Calculations on Cu in place of one Ni atom 1.7 Å below the Ni/Si-terminated NiSi(111) surface (axes b < a < c) with RPBE on rescaled rev-vdW-DF2 geometries (remark: the same calculation in rev-vdW-DF2 missed its lab check on pure metals) yield a ΔE for host + Cu(s) → host with Cu replacing one Ni + Ni(s, ferromagnetic) of 1.10 eV and an impurity segregation energy, E(this site) − E(same site type 4.0 Å deep) of -0.12 eV.

With rev-vdW-DF2, we obtain for the reaction Al(iPr-amd)Cl2* → Al(iPr-amd)Cl* + Cl* on Al-terminated θ-CuAl2(001) (iPr-amd: N,N'-diisopropylacetamidinate) (remark: this method puts whole depositions too far uphill) a surface reaction energy ΔE, each adsorbate in its own cell of -0.19 eV.

With RPBE on r²SCAN+rVV10 geometries, we obtain for one Sb atom on free-standing monolayer 1T-ZrS2 with one S vacancy in the upper face (remark: the same calculation in r2SCAN+rVV10 missed its lab check; may not be converged) an E_sheet + E_free atom − E_sheet+atom at the most stable site of 1.88 eV, a saddle-point energy for permeation relative to the free atom of 1.38 eV, a lowest-energy-site energy with respect to an adatom on the pristine monolayer of -1.65 eV and an energy change from an adatom on the pristine sheet to the transition state for crossing the sheet of 1.61 eV.

With a mean-field microkinetic model on RPBE//rev-vdW-DF2 (worse than guessing on published processes), we obtain for thermal ALD of Ru on Ru(0001) from Ru(C6H6)(tmm), then O2, then NH3 (doses: 10 Pa for 2 s then 100 Pa for 10 s then 100 Pa for 10 s, with 5 s purges, tmm: trimethylenemethane) (remark: this model missed its lab check; the model has no sink for the precursor's carbon, so any that stays limits growth; no growth of Ru, with solid RuO2 favoured; that may be false, as this functional puts deposition too far uphill) a net Ru deposition per ALD cycle at 100 °C of 0.00 atoms/nm², a net Ru deposition per ALD cycle at 200 °C of 0.00 atoms/nm² and a net Ru deposition per ALD cycle at 300 °C of -0.0085 atoms/nm².